First-principles data

r2SCAN meta-GGA predicts that Ca2Ru2O7 in Ima2, no. 46 has a vibrational free energy at 50 K of 64 meV/atom, a vibrational free energy at 100 K of 63 meV/atom, a vibrational free energy at 200 K of 54 meV/atom, a vibrational free energy at 298 K of 37 meV/atom, a vibrational free energy at 600 K of -50 meV/atom and a vibrational free energy at 1000 K of -222 meV/atom.
r2SCAN meta-GGA predicts that the 3d core orbital of selenium in Cu3VSe4 in P-43m, no. 215 (reference: 2H-NbSe2, in space group 194) has a core-electron binding energy (CEBE) measured from the VB top of 54.02 eV, a core-level shift of 0.92 eV, an initial-state core-level shift of 0.44 eV and a core-hole screening contribution to the binding energy shift of 0.49 eV.